{"formula": "La2Ir4Si4ON", "sg": "P4/mmm", "xc": "HSE06", "computed band gap [eV]": 0.00}
{"formula": "Ag2CoSiTe4", "sg": "I-42m", "case": "biaxial ε_∥ = +0.8%, (001) plane", "xc": "vdW-DF-cx", "density of states within about 0.2 eV of the Fermi energy [states/eV per atom]": 0.563, "spin polarisation near the Fermi level [%]": -60.86, "largest local spin magnetic moment μ_spin [μB]": 2.156}